Computed values

Q: What does HSE06 hybrid DFT give for the Ga-vacancy pair (GaAl–VAl) in wurtzite AlN (charge -1, spin 1, about C1 symmetry, nucleus: Al with 4 N at 1.86 to 1.89 Å, 1.89 Å from the atom with the most spin) (remark: the isotropic part lacks core polarization)?
A: The isotropic ²⁷Al HFCC is -12.7 MHz and the b(²⁷Al) = (A∥ − A_iso)/2 is 0.67 MHz.